Simulation summary

Compound  Case  Theory  Remark  Distance from the attacked Si to the leaving H [Å]  Distance from the attacked Si to the molecule's N [Å]  Distance from the molecule's N to the transferred H [Å]  Distance from the leaving H to the transferred H [Å]
hydrogenated amorphous silicon nitride (SiN:H) with 20% H (modelled as Si44N62H26)  reaction Si-H + NH3 → Si-NH2 + H2 of one molecule with one Si-H bond, at one 1.48 Å bond picked for a low transition state, with the attacked Si bonded to H at 1.48, N at 1.78, N at 1.81 and N at 1.82 Å, and the leaving H to 1 Si, with the molecule beside it, before it reacts  r2SCAN+rVV10  the glass is a bond-switching model  1.47  3.91  1.02  2.45